Calculated properties

[r2SCAN+rVV10 with HSE06 band edges] F-43m TbNiSb(110) on Fm-3m Mg2Si(110) (remark: 4f levels left out): valence band offset ΔE_v (positive if lower in the substrate) = 0.290 eV, conduction band offset ΔE_c (positive if lower in the substrate) = 0.199 eV